| formula | system | functional | remark | gallium-71 quadrupolar coupling C_Q [MHz] | electric-field-gradient (EFG) asymmetry η |
|---|---|---|---|---|---|
| indium gallium oxide (amorphous, 1 In per 5 Ga) | Ga atom (bonded to 4 O at 1.81 to 1.91 Å), defect-free, quenched sample 4 | DFT (r2SCAN) | such values missed their lab check; a learned potential made the glass | -22.0 | 0.83 |